We ran r²SCAN+rVV10 and r²SCAN on monoclinic Rb3TlCl6 (No. 14) and found that its strongest infrared line wavenumber is 240 1/cm, its I_IR of the strongest band is 117 km/mol, its sum of IR intensities is 1028 km/mol and its maximum polar LO phonon wavenumber is 271 1/cm. When monoclinic Ag3FeV2O8 (No. 15) is calculated with r²SCAN+U and HSE06, the optical dielectric constant is 4.91, the lattice contribution to the static dielectric constant is 9.84, the optical index n is 2.22, the linear birefringence is 0.014, the normal-incidence reflectivity from ε_∞ is 0.143 and the α_e is 24.3 Å³ per formula unit.